Calculated properties

A Ga atom (bonded to 4 O; 3.11 Å from the defect) at interstitial H (charge -1; as a hydroxyl; nearest metals Ga at 2.3 Å, Ga at 2.4 Å, Ga at 2.4 Å, Zn at 2.7 Å and Ga at 3.1 Å) in amorphous Ga-Zn oxide (Ga:Zn = 5:1) was studied in LAK on r2SCAN geometries (remark: such values missed their lab check; a learned potential made the glass; metals trap two of the electrons; includes a lasting rearrangement of the glass), where its ⁷¹Ga quadrupolar coupling constant C_Q equals -25.0 MHz.